Simulation summary

* Ba₄Cd₄Ge₁₉ (barium cadmium germanide) (I-43m): r2SCAN formation energy -0.23 eV/atom
* intermetallic RbPt₂In₃ (P4/nmm): r2SCAN+rVV10 volume 25.0 Å³/atom
* ZrTiB₄ (zirconium titanium boride) (P6/mmm): r2SCAN bulk modulus 250 GPa
* KAlTi₂N₄ (potassium aluminum titanium nitride) (R-3m): r2SCAN+rVV10 formation energy -1.46 eV/atom
* AgAu₃Sc₄O₈ (silver gold scandium oxide) (P2/m), (12-1) surface: r2SCAN surface energy 0.83 J/m2
* InAsS₄ (I-4), (001) surface: r2SCAN+rVV10 surface energy 0.41 J/m2
* TmTiO₃Cl (C2/m): r2SCAN density 5.75 g/cm³, energy above competing phases -16 meV/atom
* intermetallic Mg₂NiZn₃ (R-3m): HSE06 formation energy -0.23 eV/atom